{"formula": "wurtzite AlN", "sg": "P63mc", "case": "defect pair of a Si-for-Al substitution and a S-for-N substitution, charge +1, spin 1/2, about Cs symmetry, nucleus: Al with 4 N at 1.87 to 1.90 Å, 4.94 Å from the atom with the most spin, mean of 2 alike", "xc": "PBEsol on HSE06 geometries", "remark": "the isotropic part lacks core polarization", "isotropic ²⁷Al HFCC [MHz]": 28.2, "²⁷Al dipolar hyperfine coupling b (A∥ = a_iso + 2b) [MHz]": 1.10}
{"formula": "alpha-Al2O3", "sg": "R-3c", "case": "defect pair of a missing O atom and a Ga-for-Al substitution, charge -1, spin 1/2, about C1 symmetry, nucleus: Al with 5 O at 1.87 to 2.02 Å, 2.59 Å from the atom with the most spin", "xc": "DD-PBE0 on HSE06 geometries", "remark": "the isotropic part lacks core polarization", "isotropic ²⁷Al HFCC [MHz]": 607, "²⁷Al dipolar hyperfine coupling b (A∥ = a_iso + 2b) [MHz]": 23.8}